Computed values

CoPa2O6 (Pbcn)
functional: r2SCAN+U
volume: 12.5 Å³ per atom

Rb2NaPbF6 (Fm-3m)
functional: r²SCAN
volume: 17.8 Å³ per atom